First-principles data

At the DFT (PBEsol) level, tetragonal Ti₂NiAu (space group No. 99) shows a mean atomic volume of 15 Å^3/atom. According to HSE06 hybrid DFT, a neutral native Se interstitial (Seᵢ) in triclinic La₆SnP₂Se₃ (space group No. 2) (36-atom cell, from the pure elements) (remark: doubtful: it includes the strain energy of another functional's geometry) has an E_f of 0.0 eV. At the HSE06 hybrid DFT level, a substitutional Mn impurity at the In site (Mn(In)) in monoclinic indium disilicate (In₂Si₂O₇) (space group No. 12) (1 in 6) shows a substitution energy E_sub of 0.0 eV. According to DFT (PBEsol), the (101̄1) facet of rhombohedral Ta₆Zn₇ (space group No. 166) (8.5 Å film) has a density of states N(E) averaged over approximately EF ± 0.2 eV of 0.916 states/eV per atom.